Calculated properties

## La4PdPTe2 (P2/m)
r2SCAN+rVV10 results
average interband ε₂ between 800 and 2500 nm: 15

## In2Pt8Mg (Immm, #71)
DFT (r2SCAN) results
average interband ε₂ between 800 and 2500 nm: 47

## AlPt5Hf (P4/mmm, #123)
DFT (r2SCAN) results
average interband ε₂ between 800 and 2500 nm: 13

## Ni2ErB2C (I4/mmm, #139)
DFT (r2SCAN) results
average interband ε₂ between 800 and 2500 nm: 19